Simulation summary

At the HISS level, As on Si's site next to a vacancy of O in α-quartz SiO2 (P3221) (net spin 1 μB at charge 0 and 0 μB at charge -1) (remark: this method missed its lab check) shows a transition level above valence band (0/-1) of 6.20 eV and a transition level below conduction band (0/-1) of 2.78 eV.

According to r²SCAN on r²SCAN+rVV10 geometries, intact adsorbed hexafluoroacetylacetone (enol) on bare NiSi(010), in the setting Pnma, whose b is the shortest axis (coverage 0.89 per nm²) (remark: the thin slab distorts; the surface is metastable, as it has a lower form) has a work function with the adsorbate of 4.99 eV.

At the BEEF-vdW on rev-vdW-DF2 geometries level, an ordered monolayer of the thiol C10H5F17S (R-SH → RS* + ½ H2, R = 1H,1H,2H,2H-perfluorodecyl) on bare Mo(110) (3.58 molecules per nm², 1 per cell) (remark: not checked against measurements) shows a reaction energy per molecule (from the uncoated surface and the gas, negative if favourable) of -2.93 eV and a work function of the uncoated surface of 4.79 eV.

At the LAK on r²SCAN geometries level, an H atom (neighbours Zn at 1.62 Å (which has 3 O), In at 1.91 Å (4 O); nearest O at 2.45 and 2.58 Å) at an O vacancy holding one H (charge -1; as H on metal; the missing O was bonded to 1 In, 1 Ga and 1 Zn; nearest metals Ga at 1.4 Å, In at 1.7 Å, Zn at 2.2 Å, Zn at 3.3 Å and In at 3.5 Å) in amorphous InGaZnO4 (a-InGaZnO4) (remark: such values missed their lab check, which had only other elements; a learned potential made the glass; metals trap two of the electrons, and in HSE06 such forms are almost never as stable as charge +1) shows a quadrupole coupling C_Q of ²H of 0.096 MHz and a field-gradient asymmetry η of 0.02.

According to r2SCAN meta-GGA, S trapped at a vacancy in Cu (Fm-3m) (S next to 12 Cu) has a vibrational energy ħω of S in the fixed host (lowest of three modes) of 14 meV, a vibrational energy ħω of S in the fixed host (middle of three modes) of 14 meV and a vibrational energy ħω of S in the fixed host (highest of three modes) of 14 meV.

According to r²SCAN+rVV10, a surface N atom (bonded to 2 H and Al, and to Hf of the adsorbate; 0.1 Å above the adsorbate-free surface's top heavy atom; one of 2 alike) beside intact adsorbed HfCl4 on AlN(10-10) with one NH2 on each surface Al atom and one H on each surface N atom (coverage 1.08 per nm²) has a bond length N-H of 1.02 Å, a bond length N-Al of 1.88 Å and a bond length N-Hf (to the adsorbate) of 2.33 Å.

According to LAK, N on O's site in a stack of amorphous HfO2 between W(110) electrodes with 6.2 more O per nm² (1.3 Å from the electrode's outer plane at interface 1, at a site bonded to 1 Hf + 2 W, 8.8×10¹³ per cm²) (remark: one site in one model) has a number of Bader electrons that the electrode gains from the defect of -0.38 and a Bader charge of the N atom of -1.62 e.

At the LAK ΔSCF on r²SCAN geometries level, an O atom (neighbours In at 2.04 Å (which has 5 O), In at 2.22 Å (5 O), In at 2.24 Å (6 O); 2.84 Å from the defect) at an O vacancy holding one H (charge -1; as H on metal; the missing O was bonded to 4 In; nearest metals In at 2.2 Å, In at 2.4 Å, In at 2.5 Å, In at 2.6 Å and In at 2.6 Å) in amorphous In-Ga-Zn oxide (In:Ga:Zn = 10:1:1) (remark: not checked against measurements; a learned potential made the glass; it may ionize in a larger cell; metals trap two of the electrons, and in HSE06 such forms are almost never as stable as charge +1; without the cell's charged background, about 0.2 eV higher per unit of positive charge) shows a core-level O 1s binding-energy shift (relative to its element's mean in the defect-free film) of -0.25 eV.

According to r2SCAN meta-GGA, 3C-SiC (F-43m) with P on 1.56% of the C sites (7.6×10²⁰ cm⁻³) (periodic array of neutral dopants, at the undoped r2SCAN lattice, no spin-orbit coupling) (remark: not checked against measurements) has a shift on doping of the lowest level into which the conduction band edge splits of -0.177 eV, a spectral weight of the lowest level into which the conduction band edge splits of 33 %, a shift on doping of the second-lowest level into which the conduction band edge splits of -0.006 eV and a spectral weight of the second-lowest level into which the conduction band edge splits of 67 %.

According to r²SCAN+rVV10, ZrO2:Y (Pca2₁, 6.25% cation-site substitution, 1.56% of O sites vacant for charge balance) ((001) film at -3% biaxial strain, one quasi-random Zr30Y2O63 cell) has a mean Bader charge of Y of 2.23 e, a mean Bader charge of Zr of 2.68 e and a mean Bader charge of O of -1.35 e.

At the transition-state theory on HSE06-D3(BJ)//r²SCAN+rVV10 level, SiH4 adsorbed on Si(100)-(2×1):H with one H per dimer atom (1.18 nm² cell, gas at 10 Pa) (remark: not checked against measurements) shows a log10 of the equilibrium fractional coverage by the intact molecule, ignoring reactions (250 °C) of -7.5.

According to DFT (PBEsol), Lu-substituted wurtzite GaN (8.33% cation-site substitution) ((0001) film at -1% biaxial strain, one quasi-random Ga44Lu4N48 cell, single domain) (remark: not checked against measurements) has a piezoelectric constant e33 of 0.80 C/m², a piezoelectric constant e31 of -0.54 C/m², a piezoelectric constant e15 of -0.34 C/m² and a piezoelectric constant e31,f of a clamped film of -0.79 C/m².

According to r²SCAN ΔSCF on r²SCAN+rVV10 geometries, a Mo atom (in Cl2Mo; bonded to 2 Cl, and to 4 Ru of the surface) of the adsorbed product of the step MoCl3* → MoCl2* + Cl* (earlier: MoCl5 dissociates at its bond to Cl, then the fragment gives Cl to the face) on adsorbate-free Ru(0001) (coverage 0.99 per nm²) (remark: its lab check passed, but had no case like this; its calibration, in a metal, may not carry over; the product may have lower forms; less sure for a transition metal in a compound) has a core-level Mo 3d5/2 binding energy (from the Fermi level, calibrated to one measured line) of 228.10 eV.

At the r²SCAN+rVV10 level, the reaction N-H* + AlEt3 → N-AlEt2* + C2H6 (AlEt3 = triethylaluminium) on amorphous Si3N4, surface groups: 4.3 NH2/nm² + 4.3 NH/nm² (1.16 nm² cell) (remark: not checked against measurements; its edge-sharing tetrahedra may be unusually reactive; one patch of a glass that a learned potential made; the slab has a lower form) shows a reaction energy (from the separated reactants to the adsorbed products) of -1.91 eV, a reaction energy (from the separated reactants to the separated products) of -1.66 eV, a reaction energy (from the separated reactants to the separated products, with the surface annealed) of -2.40 eV and a desorption energy of the gaseous product of 0.25 eV.

According to HSE06 on r²SCAN geometries, an O atom (bonded to 3 Ga at 1.85 to 1.96 Å) in amorphous gallium-zinc oxide (5:1 Ga:Zn) (defect-free, quenched sample 2) (remark: such values missed their lab check; a learned potential made the glass) has a quadrupole coupling C_Q of ¹⁷O of 5.82 MHz.

According to ωB97X-D3(BJ), gaseous MoBr(CO)3⁻ (singlet, anion of: bromotricarbonylmolybdenum) has a zero-point energy of 0.710 eV, a lowest harmonic wavenumber of 50 cm-1 and a highest harmonic wavenumber of 2026 cm-1.

According to r²SCAN+rVV10, a surface Ir atom (bonded to 9 Ir, and to N of the adsorbate; 1.2 Å below the adsorbate-free surface's top heavy atom) beside reacted pyridine (split into C5H4N (on Ir and O) and H (on Ir)) on (111) surface of iridium with 25% of its fcc hollows occupied by oxygen in a 2×2 superstructure (coverage 0.98 per nm²) (remark: other products may be lower) has a shortest bond length Ir-Ir of 2.68 Å, a longest bond length Ir-Ir of 2.76 Å and a bond length Ir-N (to the adsorbate) of 2.09 Å.

At the B2GP-PLYP-D3(BJ)//ωB97X-D3(BJ) level, dissociative electron attachment to gas-phase SiH2Br yielding H⁻ and SiHBr (remark: not checked against measurements) shows a thermochemical threshold energy at 0 K of 1.99 eV.

According to r²SCAN+rVV10, the reaction OH(surface) + 1/2 F2(g) → F(surface) + 1/2 O2(g) + 1/2 H2(g) on hydroxylated α-Al2O3(0001), with 15.3 bridging OH per nm², after replacing 10.2 OH per nm² by F (1.37 nm² cell) (remark: not checked against measurements) has a mean reaction energy (from zero up to this coverage) of -0.88 eV.

At the RPBE on rescaled r²SCAN geometries level, a free-standing 0.46 nm thick (100) film of ZrN (Fm-3m) (2 atomic layers) (remark: this method missed its lab check on elements' work functions) shows a work function of 2.40 eV.

At the PBE0-D3(BJ) on r²SCAN+rVV10 geometries level, the reaction Zr-O + H2 → Zr-H + H-O of one molecule with one Zr-O bond in non-crystalline ZrO2 (at one 2.01 Å bond picked for a low transition state, with the attacked Zr bonded to 7 O, and the leaving O to 2 Zr at an angle of 150° to the bond) (remark: a learned potential made the glass) shows a calculated gap of the cell at Γ (before the molecule comes) of 6.01 eV and a calculated gap of the cell at Γ (with the molecule beside it, before it reacts) of 5.99 eV.

According to ωB97X-D3(BJ), gaseous SiCl2(C2H4)⁺ (doublet, cation of: dichloro(ethylene)silicon) has a Si-Cl distance (center to ligand) of 1.966 Å, a shortest Si-C distance (center to ligand) of 1.947 Å, a longest Si-C distance (center to ligand) of 1.955 Å, a C2H4-Si-Cl angle of 120 degrees and a Cl-Si-Cl angle of 119 degrees.

According to PBEsol + Boltzmann transport with a constant mean free path, LiPtGa2 (Fm-3m, #225) (r2SCAN structure) (remark: the same calculation in r2SCAN missed its lab check) has an ordinary weak-field Hall coefficient at 295 K (negative if electron-like) of 1.85 ×10⁻¹⁰ m³/C.

At the r2SCAN meta-GGA level, a Ga atom (neighbours O at 1.82, 1.83 and 1.86 Å; H at 1.62 Å; nearest metal Zn at 3.09 Å; 1.39 Å from the defect) at an O vacancy holding two H (charge +2; as one H on metal and a hydroxyl; the missing O was bonded to 2 Ga and 1 Zn; nearest metals Ga at 1.4 Å, Zn at 1.9 Å, Ga at 2.3 Å, Zn at 3.6 Å and Zn at 3.6 Å) in amorphous gallium-zinc oxide (1:5 Ga:Zn) (remark: such values missed their lab check; a learned potential made the glass; includes a lasting rearrangement of the glass) shows a quadrupole coupling C_Q of ⁷¹Ga of 7.3 MHz and a field-gradient asymmetry η of 0.07.

According to rev-vdW-DF2, outward diffusion of B at the Al/Sc-terminated Al3Sc(111) surface (1.1 B atoms/nm², from its most stable site 2.15 to 4.3 Å deep to that up to 2.15 Å deep) (remark: not checked against measurements; a host atom moved far off its site) has an overall barrier (without zero-point energy) of 1.31 eV, a zero-point correction to the barrier of 0.01 eV and a rate prefactor (300 °C) of 3.9e+12 s⁻¹.

At the RPBE ΔSCF on r²SCAN+rVV10 geometries level, an N atom (bonded to O and Co, and to Si and Co of the surface) of intact adsorbed Co(CO)3(NO) on bare CoSi2(111), ending in a Si-Co-Si trilayer (coverage 0.91 per nm²) (remark: its lab check passed, but had no case like this; at best metastable, as a reacted form is lower) shows a core-level N 1s binding energy (from the Fermi level, calibrated to one measured line) of 398.63 eV.

At the ωB97M-V/SMD//B3LYP-D4 with 12 explicit outer waters level, [MnCl3(OH)]²⁻(aq) (tetrahedral, sextet) shows a total intrinsic atomic orbital charge on the outer waters of -0.50 e.

At the scalar-relativistic ωB97M-V level, an isolated system of one neutral carbon atom and one neutral manganese atom (lowest electronic state found, relative to the separate atoms) (remark: not checked against measurements) shows an interaction energy (0.8 Å apart) of 53.35 eV, an interaction energy (0.9 Å apart) of 28.40 eV, an interaction energy (1 Å apart) of 14.50 eV, an interaction energy (1.1 Å apart) of 6.617 eV, an interaction energy (1.2 Å apart) of 2.096 eV and an interaction energy (1.3 Å apart) of -0.396 eV.

According to scalar-relativistic r²SCAN, an isolated system of one neutral lithium atom and one neutral bromine atom (lowest electronic state found, spin-unrestricted) has a net number of unpaired spins (1 Å apart) of 0.00, a net number of unpaired spins (1.1 Å apart) of 0.00, a net number of unpaired spins (1.2 Å apart) of 0.00, a net number of unpaired spins (1.3 Å apart) of 0.00, a net number of unpaired spins (1.4 Å apart) of 0.00 and a net number of unpaired spins (1.5 Å apart) of 0.00.

At the HSE06 hybrid DFT level, a nearest-neighbor F_O–V_N pair in sinoite (Si2N2O) (charge -1, spin 1/2, about C1 symmetry, nucleus: Si with 1 O at 1.64 Å, 2 N at 1.74 to 1.76 Å and 1 Si at 2.52 Å, 3.6 Å from the atom with the most spin) (remark: the isotropic part lacks core polarization) shows an isotropic ²⁹Si hyperfine coupling a of -254 MHz and an axial ²⁹Si hyperfine coupling b (A∥ = a + 2b) of -11.0 MHz.

At the r²SCAN+rVV10//rev-vdW-DF2 level, the surface reaction Al(CH3CH(CH2)CH3)3Cl(ads) → Al(CH3CH(CH2)CH3)2Cl(ads) + CH3CH(CH2)CH3(ads) on IrAl(110) with mixed Al/Ir termination (remark: this method puts whole depositions too far uphill; a bond is so stretched that an adsorbate may be little more than its pieces; an adsorbate has partly split) shows a reaction energy (each species adsorbed separately) of -1.52 eV.

At the DFT-LDA level, Ga-doped monoclinic ZrO2 (P21/c) with Ga on 6.25% of cation sites and charge-compensating vacancies on 1.56% of O sites (clamped to the polar phase's (111) plane at +3% biaxial strain, in its own lowest orientation, one quasi-random Zr30Ga2O63 cell) (remark: not checked against measurements) shows a shortest edge of the pseudocubic cell of 4.945 Å, a middle edge of the pseudocubic cell of 5.101 Å and a longest edge of the pseudocubic cell of 5.288 Å.